Calculated properties

When a sheet of Hf2ZrPbS4Te4 is calculated with PET-OMAD-S (machine-learned potential), the E_mix (reference: HfZrS2Te2 and HfPbS2Te2 sheets of the same type) is -4.671 meV atom⁻¹.